First-principles data

formula	symmetry	system	functional	remark	electronic DOS in a window of about ±0.4 eV centered on the Fermi energy [states/eV per atom]
Sn₂CuAgNi₄	#123	-	BLYP	-	0.527
Nb₃CN₂	#187	Ti(Nb) defect (next to 6 N), 1-in-12 replacement	PBEsol	-	0.457
ordered W₀.₅Mo₀.₅SeTe	#6	I(Se) defect (site 1 of 4), 25% I doping	rev-vdW-DF2	doubtful: the average over energy may be far from the value at the Fermi level itself, and can even change the other way	0.327
ordered W₀.₅Mo₀.₅Ge₀.₇₅Si₁.₂₅	#6	Hᵢ× defect, 24-atom supercell	PBEsol	-	0.183
ordered TaSi₀.₅Ge₀.₅	#44	Sb(Si) defect, 1-in-8 replacement	PBE	-	0.435
WTa	#65	Hf(Ta) defect, 1-in-16 replacement	PBEsol	-	0.766
BiIn₄P₃	#107	-	PBEsol	doubtful	0.284
PbAu₂P₂	#63	-	PBEsol	-	0.305